First-principles data

formula & system & functional & remark & nuclear quadrupole coupling constant C_Q of ¹⁷O [MHz] & asymmetry parameter η of the electric field gradient tensor \\
\hline
InGaZnO4 (amorphous, quench rate = 3 K/ps) & O atom (bonded to 2 In, 1 Ga and 1 Zn; to 1 In, 1 Ga and 1 Zn without the defect; 3.10 Å from the defect) at an O vacancy (charge 0; the missing O was bonded to 1 In, 1 Ga and 2 Zn; nearest metals Zn at 1.7 Å, Ga at 1.8 Å, Zn at 2.3 Å, In at 2.4 Å and Zn at 2.9 Å) & DFT-r2SCAN & such values missed their lab check; a learned potential made the glass; the sign means little, as η is near 1 & 2.94 & 0.93 \\